Simulation summary

According to SevenNet-l3i5 (machine-learned potential), LaAlGa2S6 (P4/mmm) has a lowest zone-centre optic mode frequency (negative when imaginary) of -163.0 cm^-1.
According to PET-OMat-S (machine-learned potential), Ti3In2Ga3 (P-6m2) has a lowest zone-centre optic mode frequency (negative when imaginary) of 64.72 cm^-1.
According to PBE+D3(BJ), AgSe3 (P4/mmm) has a lowest zone-centre optic mode frequency (negative when imaginary) of 21.46 cm^-1.
At the PBE level, MnCrGe2 (Fm-3m) shows a lowest zone-centre optic mode frequency (negative when imaginary) of 156.6 cm^-1.
According to PBEsol, YRh3C (Pm-3m) (+1.5% uniaxial strain along [111]) has a lowest zone-centre optic mode frequency (negative when imaginary) of 102.3 cm^-1.
According to PBE+D3(BJ), ordered Sb2Se0.5Te2.5 (C2/m) has a lowest zone-centre optic mode frequency (negative when imaginary) of 38.11 cm^-1.
According to PBEsol, SrTiN2 (P4/nmm) (at 5 GPa) has a lowest zone-centre optic mode frequency (negative when imaginary) of 116.9 cm^-1.
At the PBE+D3(BJ) level, ordered MoSe1.75Te0.25 (Pm) shows a lowest zone-centre optic mode frequency (negative when imaginary) of 30.36 cm^-1.